{"formula": "Sr2Ni2Ga3", "sg": "C2/m", "xc": "DFT-r2SCAN", "states at the Fermi level [per eV per atom]": 0.43}